First-principles data

Within r2SCAN+rVV10, Sn(100) on VC(110) (rock salt structure) is found to have an interface distance d$_{int}$ of 2.00 Å.